Simulation summary

## CoCu5Al (R3m)
DFT-PBEsol results
formation energy per atom: 0.05 eV per atom

## Co2Ni4Cu3Pt (C2)
DFT-PBEsol results
formation energy per atom: 0.02 eV per atom

## B8P2As2BiSb3 (Pm)
revTPSS results
remark: doubtful: it includes the strain energy of another functional's geometry
formation energy per atom: 0.29 eV per atom

## InYZn (P-62m)
DFT-r2SCAN results
formation energy per atom: -0.55 eV per atom

## Hf3ZrTi2Ag6 (Cmm2)
DFT-r2SCAN results
formation energy per atom: -0.08 eV per atom

## ZrCoSi (P2_1/m)
MACE-MPA-0 (machine-learned potential) results
formation energy per atom: -0.83 eV per atom

## Ba4Ga (I4/m)
SCAN+rVV10 results
remark: doubtful: it includes the strain energy of another functional's geometry
formation energy per atom: -0.20 eV per atom

## Co3AgCu3 (P6_3mc)
MACE-MPA-0 (machine-learned potential) results
formation energy per atom: 0.20 eV per atom